Computed values

LC-ωPBE-D3(BJ)/SMD//B3LYP-D4 run on aqueous cleavage of the Si-P bond of SiH2(OH)-PH2 (a cluster model of phosphorus-doped silicon) by F⁻, 1 M etchant, 3 more waters treated explicitly, associative channel (remark: this method missed its lab check) finished: free energy of the product complex with respect to the isolated reactants at 25 °C = -27.1 kJ/mol
scalar-relativistic ωB97M-V run on isolated As⁰–Bi⁰ atom pair, lowest state found, impact parameter b = 0, vs. Ecm (remark: not checked against measurements) finished: distance of closest approach r0 at E = 300 eV = 0.950 angstrom, distance of closest approach r0 at E = 1000 eV = 0.705 angstrom, distance of closest approach r0 at E = 3000 eV = 0.514 angstrom
r2SCAN+rVV10 run on NH₂/NH-terminated β-Si₃N₄(0001) (6.0 NH₂/nm², 6.0 NH/nm²), etch step (*N)2(*NH)Si(CH3) + H2O(g) → (*N)2Si(CH3)(OH)···*NH2 (H2O adding across the Si-N back bond (to *NH)), 1.50 nm² slab model (remark: not checked against measurements) finished: energy of adsorption before reaction (negative = favourable) = -0.56 eV, relative energy of the product (separated reactants = 0) = 1.08 eV
r2SCAN+rVV10 + harmonic transition-state theory on rescaled r2SCAN geometries and vibrations run on Pd₂Si (dipalladium silicide) (#189), interstitial H diffusion, over-barrier hopping only, fastest axis, (001) in-plane, in H₂ at 1 bar, treated as a dilute solid solution with no compound precipitating (remark: not checked against measurements) finished: common logarithm of the permeability coefficient in atoms per metre per second at 100 °C = 7.7, common logarithm of the permeability coefficient in atoms per metre per second at 400 °C = 12.7, common logarithm of the permeability coefficient in atoms per metre per second at 800 °C = 15.1
HSE06 on r2SCAN geometries run on amorphous indium gallium zinc oxide with an atomic ratio of In:Ga:Zn = 4:2:3, O atom (bonded to 2 In, 1 Ga and 1 Zn; 2.78 Å from the defect) at interstitial H (charge -1; as a hydroxyl; nearest metals Zn at 2.5 Å, In at 2.7 Å, In at 2.7 Å, In at 2.9 Å and Ga at 3.1 Å) (remark: such values missed their lab check; a learned potential made the glass; it may ionize in a larger cell; metals trap two of the electrons, and in HSE06 such forms are almost never as stable as charge +1) finished: ¹⁷O C_Q = -3.10 MHz
HSE06+rVV10 on r2SCAN+rVV10 geometries run on single Ti atom on unsupported graphene with a 5-7-7-5 Stone-Wales defect (remark: not checked against measurements) finished: Eb for penetration through the sheet, from the landing site = 3.58 eV
PBE0-D3(BJ)/SMD//B3LYP-D4 run on the aqueous cleavage of the Si-H bond of Si(GeH3)(SiH3)2-H (a cluster model of SiGe) by HF, 3 further explicit waters, etchant at 1 mol/L, associative path (remark: this method missed its lab check; the change with temperature is unreliable) finished: log10 of the Eyring rate constant per bond (s⁻¹) at 80 °C and 1 M etchant = -0.9
r2SCAN+rVV10//rev-vdW-DF2 run on CoSi (cobalt monosilicide) (#198), (110) slab, outer planes as cut: Co/Co/CoSi/Si at depths of 0.0/0.2/0.9/1.5 Å (remark: not checked against measurements) finished: surface energy per unit area (at mid-range chemical potentials) = 3.28 J/m²
PBEsol ΔSCF on r2SCAN geometries run on rutile tin(IV) oxide, substitutional Ca impurity at the Sn site, charge -2, atom: Sn with 6 O at 1.99 to 2.09 Å, 3.2 Å from the defect (remark: such values missed their lab check, which had only other elements) finished: EB(Sn 3d) − EB(Sn 3d, perfect crystal) = -0.97 eV
r2SCAN+rVV10 run on clean Si(001)-2×1, gain peak (mostly the symmetric Si-H stretch of SiH2 bonded to C and Ge) in the infrared difference spectrum (after less before, reacting groups only, field normal to the surface, 20 cm-1 line width) of the step SiH3CH3(g) → SiH2CH3* + H* (at neighbouring atoms of two dimers in one row (bare Si and bare Ge)), 2.4 nm² cell (remark: not checked against measurements; this method's intensities are noisy on Si and Ge, and weak ones by twofold or more; the product may have lower forms) finished: integrated absorption intensity A gained per cell, as for one IR line of equal height = 34 km/mol
HSE06 hybrid DFT run on C dangling bond (backed by three C, a C on a Si site of the top layer) with N in place of the C near the interface of SiO2 on the polar faces of 4H-SiC (model 4), 1.1 Å deep in 4H-SiC, interface 1, Si-face (0001) 4H-SiC/SiO₂ (remark: one site in one model) finished: total spin magnetization in charge state +1 = 1 Bohr magnetons, closest-neighbor bond length of the N atom, to C, charge state +1 = 1.517 angstrom, intrinsic atomic orbital charge, N atom, q = +1 = 0.04 e, largest Hirshfeld atomic magnetic moment, on N, in charge state +1 = 0.47 Bohr magnetons
LAK on r2SCAN geometries run on low-density amorphous InGaZnO₄ (5.24 g/cm³), O atom (neighbours Zn at 1.86 Å (which has 4 O), Zn at 1.95 Å (4 O), In at 2.05 Å (5 O); 2.39 Å from the defect) at interstitial H (charge 0; as H on metal; nearest metals Zn at 1.8 Å, Ga at 3.1 Å, Zn at 3.2 Å, In at 3.2 Å and In at 3.3 Å) (remark: a learned potential made the glass; this form is never the stable one in HSE06) finished: atomic s spin population ρs in the PAW sphere = 0.007 electrons, p-projected spin density integrated over the atomic PAW sphere = 0.149 electrons